Simulation summary

* LaAgAs2 (Pbcm): DFT-r2SCAN volume 23.0 Å^3/atom
* Na2Ce2Cl7 (Imm2): r²SCAN+U shifted to the HSE06 gap direct absorption edge (α = 10 μm⁻¹) 1.52 eV
* VSi (P2_13, no. 198): DFT-r2SCAN volume-specific absorption cross-section σ_abs/V of a small sphere in H₂O (400–700 nm) 14 μm²/μm³, volume-specific absorption cross-section σ_abs/V of a small sphere in H₂O (700–1350 nm) 4.8 μm²/μm³
* ordered Sr0.5Ca0.5RuSi2 (Pm, no. 6): DFT-r2SCAN occupation n_4d per Ru atom 7.7, centre of gravity of the occupied Ru 4d states with respect to the Fermi energy -2.59 eV, occupation n_3p per Si atom 3.0, centre of gravity of the occupied Si 3p states with respect to the Fermi energy -3.27 eV
* Mg6Rh2Pt (P4_2/mnm, no. 136): DFT-r2SCAN occupation n_4d per Rh atom 9.0, centre of gravity of the occupied Rh 4d states with respect to the Fermi energy -1.97 eV, occupation n_5d per Pt atom 9.5, centre of gravity of the occupied Pt 5d states with respect to the Fermi energy -3.61 eV
* Zr2RhIrBi2 (Pm, no. 6): DFT-r2SCAN formation energy per atom -0.81 eV atom⁻¹
* K3PaBr6 (P21/c): r²SCAN+rVV10 net spin moment 0.20 Bohr magnetons per atom
* CsLiTlSb (R3m, no. 160): r²SCAN+rVV10 occupation n_5p per Cs atom 5.9, normalized first moment of the occupied Cs 5p projected density of states about the VBM -9.98 eV, occupation n_6s per Tl atom 1.7, normalized first moment of the occupied Tl 6s projected density of states about the VBM -5.85 eV, occupation n_6p per Tl atom 1.7, occupation n_5s per Sb atom 1.6